Computed values

the gas-phase dissociation BH2(NCO)⁻ → BH2⁻ + NCO
functional: ωB97M-V//ωB97X-D3(BJ)
remark: not checked against measurements; a ground state's spin is unsure
dissociation energy at 0 K: 5.87 eV

isolated He⁰–Ar⁰ atom pair, lowest electronic state found, relative to the separate atoms
functional: scalar-relativistic ωB97M-V
remark: the same calculation in r2SCAN missed its lab check on noble gases' repulsion below 80 eV
interaction energy at a separation of 0.05 Å: 7410.2 eV
interaction energy at a separation of 0.07 Å: 4743.7 eV
interaction energy at a separation of 0.1 Å: 2836.8 eV
interaction energy at a separation of 0.125 Å: 2006.3 eV
interaction energy at a separation of 0.15 Å: 1492.9 eV
interaction energy at a separation of 0.2 Å: 921.3 eV

amorphous MoO₃ with 4.1 × 10¹⁴ OH/cm² (model of Mo native oxide), HfCl4 adsorbed, 1.46 nm² cell, gas at 10 Pa
functional: transition-state theory on ωB97M-V//r2SCAN+rVV10
remark: not checked against measurements; one patch of a glass that a learned potential made
base-10 logarithm of the equilibrium fractional coverage of the intact adsorbate at 250 °C, without reactions: -3.8

Si(100)-(2×1) slab fully H-capped at the dimers, one H per dimer atom, etch step (*Ge)2(*SiH)SiF + HF(g) → (*Ge)2SiF2 + *SiH2 (HF breaking the Si-Si dimer bond; Ge in place of two of the site's Si neighbours), 1.18 nm² cell
functional: transition-state theory on r2SCAN+rVV10
remark: this method missed its lab check on barriers
log10 of the reaction rate per free site (s⁻¹) from the gas at 1 Torr and 25 °C: -14.7
log10 of the reaction rate per free site (s⁻¹) from the gas at 1 Torr and 250 °C: -7.0
log10 of the reaction rate per free site (s⁻¹) from the gas at 1 Torr and 600 °C: -2.8
lg(k/s⁻¹) at 25 °C, reactant already adsorbed: -10.9
lg(k/s⁻¹) at 250 °C, reactant already adsorbed: -0.9
lg(k/s⁻¹) at 600 °C, reactant already adsorbed: 4.4

amorphous SiO2 with 4.1 OH per nm², reaction O-H* + InMe3 → O-InMe2* + CH4 (InMe3 = trimethylindium), 1.45 nm² cell
functional: HSE06-D3(BJ)//r2SCAN+rVV10
remark: r2SCAN+rVV10 missed its lab check on barriers; one patch of a glass that a learned potential made; the slab has a lower form
activation energy from the adsorbed state: 0.23 eV
ΔE‡ relative to the separated reactants: -0.57 eV

amorphous In-Ga oxide (In:Ga = 2:1), 24 Ga atoms, defect-free, quenched sample 1
functional: r²SCAN
remark: such values missed their lab check; a learned potential made the glass
mean absolute ⁷¹Ga quadrupolar coupling constant C_Q over all sites: 18.1 MHz
average magnitude of C_Q(⁷¹Ga) for the 15 Ga atoms bonded to 4 O: 18.1 MHz
average magnitude of C_Q(⁷¹Ga) for the 9 Ga atoms bonded to 5 O: 18.1 MHz

interstitial F in a stack of amorphous Al2O3 between TaN(001) electrodes with 4.8 more O per nm², 2.0 Å from the electrode's outer plane at interface 1, 8.0×10¹³ per cm²
functional: r²SCAN
remark: one site in one model; not checked against measurements
E^f at EF of the metal electrode, vs. F₂ molecules: -3.24 eV

aqueous GeH(GeH₃)₂–H + F⁻ reaction (Ge–H scission, cluster model of germanium), 4 further explicit waters, etchant at 1 mol/L, direct path with no adduct
functional: ωB97M-V/C-PCM//B3LYP-D4
remark: this method missed its lab check; the change with temperature is unreliable; ωB97M-V's barriers for Ge and SiGe are far above those from measured etch rates
log10 of the reaction rate per bond in 1/s from the Eyring equation at 80 °C with 1 M etchant: -13.7

amorphous In₂O₃, O atom (bonded to 4 In; to 3 In without the defect; 2.72 Å from the defect) at an O vacancy holding one H (charge -1; as H on metal; the missing O was bonded to 3 In; nearest metals In at 1.4 Å, In at 1.9 Å, In at 2.3 Å, In at 3.1 Å and In at 3.8 Å)
functional: LAK on r2SCAN geometries
remark: such values missed their lab check; a learned potential made the glass; metals trap two of the electrons, and in HSE06 such forms are almost never as stable as charge +1
C_Q (e²qQ/h) of ¹⁷O: 3.49 MHz

Ir in #225, unsupported 1.11-nm-thick nanosheet with (111) faces, made, 5 atomic layers, with 7.8 H atoms/nm² adsorbed in an ordered layer on the top face
functional: r²SCAN
electronic density of states D(EF) per atom of the conducting material: 0.963 states/(eV atom)

gaseous SiF3⁻, singlet, anion of: silicon trifluoride
functional: ωB97X-D3(BJ)
harmonic wavenumber of normal mode 1 of 6 in order of increasing frequency: 279 1/cm
harmonic wavenumber of normal mode 2 of 6 in order of increasing frequency: 280 1/cm
harmonic wavenumber of normal mode 3 of 6 in order of increasing frequency: 400 1/cm
harmonic wavenumber of normal mode 4 of 6 in order of increasing frequency: 692 1/cm
harmonic wavenumber of normal mode 5 of 6 in order of increasing frequency: 693 1/cm
harmonic wavenumber of normal mode 6 of 6 in order of increasing frequency: 720 1/cm

gaseous AlH2(NEtMe2), name: (ethyldimethylamine)dihydridoaluminium
functional: ωB97X-D3(BJ)
Al–H distance (center to ligand): 1.613 Å
Al–N distance: 2.078 Å
H–Al–H angle: 117 deg
H-Al-N bond angle: 97 deg

Au self-diffusion in bulk fcc Au
functional: r²SCAN
remark: this method missed its lab check
migration barrier of the Au vacancy: 0.51 eV
migration barrier of the Au self-interstitial: 0.01 eV

amorphous Al₂O₃ surface with an OH density of 7.2 nm⁻², reaction Si(nPr)Cl3 → SiC3H7Cl2* + Cl* (Si(nPr)Cl3 = trichloro(propyl)silane), 1.11 nm² cell, gas at 10 Pa
functional: transition-state theory on optB88-vdW//r2SCAN+rVV10
remark: r2SCAN+rVV10 missed its lab check on sticking probabilities; includes a surface proton's move; one patch of a glass that a learned potential made; other bonds change too; the product can fall back, so it assumes a further step that takes 1 s; the slab has a lower form; with estimated vibrations
log10 of the site-normalized net reaction rate in s⁻¹ at 150 °C, with competing channels neglected: 3.3
log10 of the site-normalized net reaction rate in s⁻¹ at 250 °C, with competing channels neglected: 0.7
log10 of the site-normalized net reaction rate in s⁻¹ at 350 °C, with competing channels neglected: -1.8
log10 of the site-normalized net reaction rate in s⁻¹ at 450 °C, with competing channels neglected: -3.7

an adlayer of SiF on Si-terminated ZrSi2(021) (axes c < a < b), 0.92 nm² cell
functional: optB88-vdW//rev-vdW-DF2
remark: not checked against measurements; lies above a mixture of thinner and denser layers in rev-vdW-DF2
adlayer energy of formation normalized per adsorbate, 13.1 adsorbates per nm², reference gases HF, SiH₄ and H₂: -1.04 eV

pristine RuAl (110) facet, F atom (bonded to Ti, and to Ru of the surface) of intact adsorbed TiF4, coverage 1.00 per nm²
functional: PBEsol ΔSCF on r2SCAN+rVV10 geometries
remark: not checked against measurements
F 1s XPS chemical shift referenced to F bonded to Ti in the free TiF₄ molecule after addition of the adsorbate-free surface's work function: -3.96 eV